When the reaction O-SiH3* + H2O → O-SiH2(OH)* + H2 (co-reactant's ligand exchange; following O-H* + SiH3(NiPr2) → O-SiH3* + HNiPr2; the grafted Si is bonded to one O of the surface) on alpha-cristobalite SiO2 (101) surface, single silanol coverage 4.9 /nm² (lateral cell area of 1.63 nm²) is calculated with transition-state theory on RPBE//r²SCAN+rVV10 (remark: r2SCAN+rVV10 missed its lab check on barriers), the log10(rate/s⁻¹) per free site from the gas at 1 Torr, 100 °C is -14.6, the log10(rate/s⁻¹) per free site from the gas at 1 Torr, 200 °C is -11.6, the log10(rate/s⁻¹) per free site from the gas at 1 Torr, 300 °C is -9.7, the log10(rate/s⁻¹) per free site from the gas at 1 Torr, 400 °C is -8.3, the base-10 logarithm of the rate constant (s⁻¹) at 100 °C, with the adsorbed state as the initial state is -7.9 and the base-10 logarithm of the rate constant (s⁻¹) at 200 °C, with the adsorbed state as the initial state is -4.0.